Simulation summary

(101) Nb₂VSi₂ surface in P4/mbm, 12.4 Å slab / DFT-HSE06 / near-Fermi-level density of states (DOS, window half-width ≈ 0.2 eV) 0.462 states/eV per atom
CaLaNi4Ge2 in P-6m2 / DFT-HSE06 / near-Fermi-level density of states (DOS, window half-width ≈ 0.2 eV) 0.474 states/eV per atom
AuCuIn in I4/mmm, (001) surface, 13.6 Å film / r²SCAN+SOC / near-Fermi-level density of states (DOS, window half-width ≈ 0.2 eV) 0.332 states/eV per atom
Mg₂LaSnGe in I4mm / DFT-PBEsol / near-Fermi-level density of states (DOS, window half-width ≈ 0.2 eV) 0.469 states/eV per atom / G_H 26.40 GPa / polycrystalline Young's modulus (Hill) 68.80 GPa / elastic constant C11 93.15 GPa / elastic constant C12 41.83 GPa / elastic constant C13 40.98 GPa